First-principles data

bare Ge(100), with buckled dimers (p(2×2)) versus amorphous SiO2 with 4.1 OH per nm², initial uptake of GeH4 with no inhibitor, precursor at 10 Pa; transition-state theory on r2SCAN+rVV10 (no better than guessing on published processes) (remark: this method missed its lab check on sticking probabilities; first steps on ideal surfaces, not a film's selectivity; one patch of a glass that a learned potential made; the reference surface relaxed to a lower form; the slab has a lower form; this approach missed its lab check on selectivity; uptake on bare Ge may be too low); log10 of the uptake rate on bare Ge over that on SiO2 (400 °C) 9.2